Computed values

r2SCAN+rVV10//rev-vdW-DF2 gives SiH2Cl2* dissociation to SiHCl2* and H* on CH3CH(CH3)O-precovered (4.4 nm⁻²), Si-terminated C54-TiSi2(111) (simulation cell of 1.36 nm² in the surface plane) (remark: the same calculation in rev-vdW-DF2 missed its lab check on clean surfaces' barriers; the surface itself rearranges; the layer rearranges into a lower form than its reference; an adsorbed state may be short-lived; the layer has a lower arrangement that the search missed; counts from the reactant's rearranged layer; the top may be too high, as its layer is in a higher form than the reactant's; the search may have missed a lower arrangement of the layer; getting through the layer probably has a higher barrier) an activation energy from the adsorbed reactant of 1.15 eV.
HSE06 (relaxed in HSE06) predicts that amorphous indium gallium zinc oxide (In:Ga:Zn = 2:1:2 in atomic ratio) with interstitial hydrogen (averaged across samples, E_F at the CBM, relative to half the H2 energy) (remark: a learned potential made the glass; the activation energy is too high, to judge by measurements) has a formation plus migration energy for long-range diffusion, from the lowest-energy site, charge state +1 of 0.06 eV.
hybrid DFT (HSE06) gives an added Al atom (bonded to 4 O at 1.75 to 1.85 Å; 0.9 Å into the orthorhombic Hf0.5Zr0.5O2 from the interface) at an O vacancy with 2 Al in place of Zr and Hf beside it (charge 0; 1.2 Å into the orthorhombic Hf0.5Zr0.5O2 from the interface) in a stack of amorphous SiO2 with an orthorhombic Hf0.5Zr0.5O2(100) overlayer (remark: one small model of the interface; the alloy is an ordered stand-in) a ground-state intrinsic atomic orbital (IAO) charge on the aluminum atom of 1.29 e.
PBEsol on HSE06 geometries predicts that an O monovacancy next to an Al-on-Ge substitution in alpha-quartz germanium dioxide (charge 0, spin 1/2, about C1 symmetry, nucleus: O with 2 Ge at 1.74 to 1.75 Å, 3.32 Å from the atom with the most spin) has an a_iso(¹⁷O) of -8.13 MHz, a ¹⁷O dipolar hyperfine coupling T (A∥ = a_iso + 2T) of -0.87 MHz, a nuclear quadrupole coupling constant of ¹⁷O of -7.25 MHz and a ∫(ρ↑ − ρ↓) dV over the atom's Voronoi cell of 0.013 electrons.
harmonic transition-state theory on rev-vdW-DF2 gives the reaction Ru(tmm)(CO)3* → Ru(CO)3* + tmm* on Al-terminated RuAl(100) precovered with 5.0 C2H5 per nm² (1.61 nm² cell, tmm: trimethylenemethane) (remark: this method missed its lab check on clean surfaces' barriers; DFT didn't follow the whole path; may be too fast, as any rise to the separated fragments isn't counted) a 200 °C forward rate constant, log10(k/s⁻¹) of -7.2, a 300 °C forward rate constant, log10(k/s⁻¹) of -4.1, a 400 °C forward rate constant, log10(k/s⁻¹) of -2.0 and a log10 of the reactive sticking probability at 300 °C, assuming no blocking by the layer of -18.4.
r2SCAN with HSE06 band edges + a polaron self-interaction correction predicts that Er on Sc's site in ScAl7N8 (Cm) (an ordered alloy) (remark: such peaks were too low in GaN) has an emission peak energy for radiative electron capture in charge state +1 of 3.94 eV.
LAK on r2SCAN geometries gives an O atom (neighbours Zn at 1.98 Å (which has 5 O), Zn at 2.02 Å (4 O), Zn at 2.06 Å (4 O), In at 2.08 Å (3 O); 4.28 Å from the defect) at an O vacancy holding one H (charge 0; as H on metal; the missing O was bonded to 1 In and 2 Zn; nearest metals Zn at 1.6 Å, In at 2.1 Å, In at 2.5 Å, Ga at 3.0 Å and Zn at 3.0 Å) in amorphous In-Ga-Zn oxide (In:Ga:Zn = 1:1:4) (remark: not checked against measurements; a learned potential made the glass; this form is never the stable one in HSE06) a ¹⁷O isotropic hyperfine coupling constant of -43.9 MHz, a smallest-magnitude principal value of the ¹⁷O hyperfine tensor of -31.5 MHz, a ¹⁷O HFC tensor principal value of intermediate magnitude of -31.6 MHz and a largest-magnitude principal value of the ¹⁷O hyperfine tensor of -68.5 MHz.
optB88-vdW//rev-vdW-DF2 predicts that the reaction MoH2Cp2* → MoH2(cyclo[CCHCHCHCH])(Cp)* + H* on Si-terminated tetragonal MoSi2(112) precovered with 3.0 (Cp) per nm² (1.65 nm² cell) (remark: the same calculation in rev-vdW-DF2 missed its lab check on clean surfaces' barriers; the search may have missed a lower arrangement of the layer) has an activation energy from the adsorbed reactant of 1.42 eV and an apparent activation barrier, referenced to the gas-phase reactant of 0.24 eV.
DFT (r2SCAN) predicts that Sc on Zr's site next to interstitial H in monoclinic ZrO2 (P21/c) (charge 0, atom: Sc with 7 O at 2.10 to 2.21 Å and 1 H at 2.24 Å, part of the defect) has a Sc Bader charge q (ground state) of 2.10 e.
ωB97M-V/SMD//B3LYP-D4 predicts that aqueous Si-N bond scission in Si(NH2)3-NH2 (a cluster representing silicon nitride) by H3PO4 in the presence of H3O⁺ (with 3 extra water molecules treated explicitly, 1 mol L⁻¹ preassembled etchant, via an associative pathway) (remark: this method missed its lab check; the change with temperature is unreliable; ωB97M-V's Si-N barriers are far below those from measured etch rates) has a Gibbs free energy barrier at 80 °C (largest rise from the reactants or any preceding minimum) of 58.1 kJ mol⁻¹, a log10 of the reaction rate per bond in 1/s from the Eyring equation at 80 °C with the preassociated etchant complex at 1 M of 4.3, a Gibbs free energy barrier at 160 °C (largest rise from the reactants or any preceding minimum) of 57.3 kJ mol⁻¹ and a log10 of the reaction rate per bond in 1/s from the Eyring equation at 160 °C with the preassociated etchant complex at 1 M of 6.0.
HSE06 on r2SCAN+rVV10 geometries gives an unsupported 8-cation-layer (011) slab cleaved from ferroelectric o-HfO2 (Pca21) (polar c axis, 1 × (3 O → 2 N) per 37 Å² cell on each surface) (remark: not checked against measurements; the bare film is only metastable) a ΔIP vs. bare film (bulk VBM reference, mean of both surfaces) of 0.50 eV.
hybrid DFT (HSE06) gives Re on In's site in In3AlAs4 (P-43m) (an ordered alloy) a lowest thermodynamically stable charge state of 0.00 e.
PBEsol on HSE06 geometries predicts that a Zr-on-Al substitution next to a Zr-on-Al substitution in 2H-aluminum nitride (charge +1, spin 1/2, about Cs symmetry, nucleus: Zr with 4 N at 2.04 to 2.09 Å, part of the defect and with the most spin, mean of 2 alike) (remark: hardly checked against measurements for such a metal; the orbital term is left out, and may be large; the isotropic part lacks core polarization) has an anisotropic component (A∥ − A_iso)/2 of the ⁹¹Zr hyperfine tensor of -23.9 MHz.
DFT (r2SCAN) gives an O atom (bonded to 2 In and 2 Zn; 2.82 Å from the defect) at an O vacancy holding one H (charge -1; as H on metal; the missing O was bonded to 2 In and 2 Zn; nearest metals Zn at 1.7 Å, Zn at 2.0 Å, In at 2.3 Å, In at 2.4 Å and Ga at 3.5 Å) in amorphous In-Ga-Zn oxide (In:Ga:Zn = 5:1:3) (remark: such values missed their lab check; a learned potential made the glass; it may ionize in a larger cell; metals trap two of the electrons, and in HSE06 such forms are almost never as stable as charge +1) an oxygen-17 quadrupolar coupling C_Q of 2.82 MHz and a quadrupole asymmetry parameter η of 0.13.
r2SCAN+rVV10 predicts that the reaction Si-OH + CH3OH → Si-OCH3 + H2O of one molecule with one Si-OH bond in amorphous SiO2 with one OH group per six Si atoms (Si36O75H6 model) (at one 1.61 Å bond picked as typical, with the attacked Si bonded to 4 O, and the leaving O to 1 H and 1 Si at an angle of 123° to the bond, in the product) (remark: the glass is a bond-switching model) has a net Bader charge of the silicon atom under attack of 3.26 e and a Bader charge of the molecule-derived O of -1.40 e.
HSE06 ΔSCF on r2SCAN geometries gives a Ga atom (neighbours O at 1.78, 1.80, 1.87 and 1.90 Å; nearest metal Ga at 2.99 Å; 2.41 Å from the defect) at interstitial H (charge +1; as a hydroxyl; nearest metals Ga at 2.4 Å, Ga at 2.4 Å, Ga at 2.8 Å, Ga at 3.0 Å and Ga at 3.3 Å) in amorphous Ga2O3 (remark: not checked against measurements; a learned potential made the glass; without the cell's charged background, about 0.2 eV higher per unit of positive charge) a gallium 2p core-level binding energy minus its mean value in the film without defects of 0.44 eV.
harmonic transition-state theory on RPBE//rev-vdW-DF2 gives decomposition of adsorbed CF3C(O)CCO to adsorbed CC(CF3)O and adsorbed CO on the Rh(100) surface a 200 °C forward rate constant, log10(k/s⁻¹) of 7.9, a 300 °C forward rate constant, log10(k/s⁻¹) of 8.9, a 400 °C forward rate constant, log10(k/s⁻¹) of 9.5 and a log10 of the reverse reaction rate per site in s⁻¹ at unit coverages and 300 °C of -0.9.
r2SCAN ΔSCF on r2SCAN+rVV10 geometries gives a C atom (bonded to 2 C and O, and to O of the surface) of intact adsorbed acetylacetone (enol) on bare a-Al2O3 (surface coverage 0.90 nm⁻²) (remark: one small patch, and a learned potential made the glass; at best metastable, as a reacted form is lower) a C 1s core ionization energy (relative to the vacuum level of the surface with no adsorbate, calibrated using one experimental peak) of 294.20 eV.
binary-encounter-Bethe (BEB) theory on Hartree-Fock orbitals with an ωB97M-V threshold gives gaseous pyrimidine (remark: not checked against measurements) a total ionisation cross section σ_ion for 10 eV electrons of 0.00789 Å² and a total ionisation cross section σ_ion for 12 eV electrons of 0.464 Å².
PBEsol (partly with r2SCAN force constants) + T-matrix and Boltzmann transport predicts that an Au interstitial in β-silicon nitride (charge +1, defect conc. 1E20 cm-3, w/o free-carrier scattering) (remark: the same calculation in r2SCAN missed its lab check on dopants that give free carriers; the defect's scattering is probably a little low; this method makes the pure crystal's conductivity far too high) has a lattice thermal conductivity perpendicular to the c axis at 300 K of 62.3 W/mK and a lattice contribution to the thermal conductivity in the c direction at 300 K of 165 W/mK.
rev-vdW-DF2 predicts that F out-diffusion at the stepped Ir(211) surface (7 F adatoms per cell (9.6 per nm²), the least tightly bound one going from its lowest-energy absorbed state 2.15–4.3 Å deep to the lowest-energy one up to 2.15 Å deep, the rest staying on the surface) (remark: not checked against measurements; the saddle leads to a state with a displaced host atom) has an overall activation energy (no ZPE) of 0.11 eV, a barrier zero-point correction ΔZPE of -0.04 eV and a preexponential factor A at 300 °C of 9.7e+12 s⁻¹.
LAK on r2SCAN geometries predicts that an In atom (bonded to 5 O; to 6 O without the defect; 2.42 Å from the defect) at an O vacancy (charge +2; the missing O was bonded to 2 In and 1 Ga; nearest metals Ga at 2.1 Å, In at 2.4 Å, In at 2.4 Å, In at 3.5 Å and Ga at 3.7 Å) in amorphous In-Ga-Zn-O (In:Ga:Zn = 3:2:1) (remark: such values missed their lab check, which had only other elements; a learned potential made the glass) has a ¹¹⁵In quadrupole coupling C_Q (eQV_zz/h) of 271 MHz.
DFT (r2SCAN) predicts that interstitial H in amorphous In-Ti oxide (In:Ti = 5:1) (155-atom sample no. 4) (remark: a learned potential made the glass; not checked against measurements) has a mean O-site energy relative to the most stable form identified, over all O sites, +1 charge state of 0.66 eV and a σ(E) across all O sites at charge +1 of 0.32 eV.
ωB97M-V/SMD//B3LYP-D4 predicts that the Si–H cleavage reaction of SiH2(OH)-H with HF2⁻ in water (3 additional explicit H₂O, etchant at 1 mol L⁻¹, associative reaction path) (remark: this method missed its lab check) has an electronic energy of the pre-reaction complex with respect to the separated reactants of -32.1 kJ mol⁻¹, an electronic energy ΔE of the first TS (formation of the silicon-fluorine bond) with the isolated reactants as zero of -9.5 kJ mol⁻¹, an E_elec rel. to isolated reactants (INT, adduct) of -24.1 kJ mol⁻¹, an electronic energy of transition state 2, where the silicon–hydrogen bond breaks and hydrogen is transferred, relative to infinitely separated reactants of 4.4 kJ mol⁻¹ and an electronic energy change from the isolated reactants to the product complex of -130.8 kJ mol⁻¹.